DFT results

* CrMo₂N₄Nb [#156], ordering with P3m1 symmetry, 4% of pairs unlike: LAK (remark: doubtful: it includes the strain energy of another functional's geometry) total energy with respect to the P3m1 configuration with 9% unlike-atom pairs -1.348 meV/atom
* CrN₄TiW₂ [#156], ordering with P3m1 symmetry, 4% of pairs unlike: PET-OMat-S (machine-learned potential) total energy with respect to the P3m1 configuration with 9% unlike-atom pairs 24.28 meV/atom